Calculated properties

DFT (r2SCAN) predicts that the recoil ejection of O from the surface of rearranged form of fluorinated β-Ga2O3(010), with terminal F and bridging F (O atom 3.01 Å below the topmost atom, with 4 O-Ga bonds to the surface, recoil along the outward surface normal, 1.37 nm² cell, 0 K) has a pre-kick mean O-Ga bond length to the surface of 2.01 Å, an initial Bader charge of the O recoil atom of -1.30 e and a mean Bader charge on the bonded Ga neighbors before the kick of 1.99 e.